Simulation summary

r2SCAN+rVV10 gives Pb2Si3C5 (1 0 0) in C2 (15.0 Å film) an E_vac − E_CBM of 3.12 eV. PBE+D3(BJ) gives AsP (11-20) in R3m (12.7 Å film) an E_vac − E_CBM of 4.62 eV. LAK gives a freestanding sheet of CdCl2 (cadmium chloride) in R-3m (1 layer) an E_vac − E_CBM of 3.59 eV. PBE+D3 predicts that a (0001)-oriented surface of K3P (potassium phosphide) in P63/mmc (15.2 Å film) has an E_vac − E_CBM of 1.86 eV. HSE06@PBE gives B1 potassium fluoride (1 1 0) (15.0 Å film) an E_vac − E_CBM of 0.75 eV. PBE+D3(BJ) predicts that a freestanding sheet of Ga2TeSe in R3m (2 layers) (remark: doubtful) has an E_vac − E_CBM of 3.87 eV. PBE0 gives a (0 1 0)-oriented surface of AlNbO4 (aluminum niobate) in Pbcn (5.6 Å film) an E_vac − E_CBM of 2.69 eV. GGA-PBE gives scheelite-type lead tungstate (0 0 1) (6.0 Å film) an E_vac − E_CBM of 3.65 eV. optB88-vdW gives 2H-SiGe (10-10) (10.2 Å film, hydrogen-capped) an E_vac − E_CBM of 3.70 eV. r2SCAN+D3(BJ) gives a freestanding sheet of BiSbSTe2 in R3m (3 layers) (remark: doubtful) an E_vac − E_CBM of 3.92 eV. optB86b-vdW gives a freestanding sheet of InGaSe2 in P63mc (4 layers) (remark: doubtful) an E_vac − E_CBM of 4.57 eV. PW91 gives a sheet of ZrSeTe in R3m (2 layers) an E_vac − E_CBM of 5.31 eV.